HSE06 predicts that Mo3NbTi2 (R-3m, no. 166) has a ΔE_f of 0.03 eV/atom.
MACE-MPA-0 (machine-learned potential) gives Al3Cu4PtNi2 (P3m1, no. 156) a ΔE_f of -0.18 eV/atom.
r²SCAN predicts that SrVF6 (R-3m) has a ΔE_f of -3.60 eV/atom.
PET-OMat-S (machine-learned potential) gives NiTiGe (P-62m, no. 189) a ΔE_f of -0.63 eV/atom.
LDA gives C22H15I2O6P (P1) (remark: doubtful: it includes the strain energy of another functional's geometry) a ΔE_f of -0.30 eV/atom.
r²SCAN predicts that Al4In2P5Sb (P3m1, no. 156) has a ΔE_f of -0.50 eV/atom.
PET-OMat-S (machine-learned potential) predicts that Cd4Fe3Ru (P4/mmm, no. 123) has a ΔE_f of 0.45 eV/atom.
AM05 predicts that Bi2Mg2SrO8 (R-3, no. 148) (remark: doubtful: it includes the strain energy of another functional's geometry) has a ΔE_f of -1.51 eV/atom.
r2SCAN+SOC predicts that Nb2ScLuSi2 (Ima2, no. 46) (remark: doubtful: it includes the strain energy of another functional's geometry) has a ΔE_f of -0.69 eV/atom.
PBEsol gives Nb4Ta2As3N3 (Cm, no. 8) a ΔE_f of -0.71 eV/atom.
r2SCAN+D3(BJ) gives CrSeSO8 (Cm) a ΔE_f of -1.17 eV/atom.
r²SCAN gives ZrHfBa2Sb4 (P2/m, no. 10) a ΔE_f of -0.96 eV/atom.